Calculated properties

Calculations on a neutral germanium-site vacancy (next to 6 Ge, 2 Nb, 3 Si and 3 Ti) in TiSiNbGe₃ [C2, #5] (36-atom supercell, referenced to the pure elements) with PET-MAD-S 1.6 (machine-learned potential) yield a formation enthalpy of 1.40 eV.
Calculations on a neutral oxygen interstitial in Zr₃MgN [Pmmm, #47] (30-atom supercell, referenced to the pure elements) with r²SCAN yield a formation enthalpy of -5.07 eV.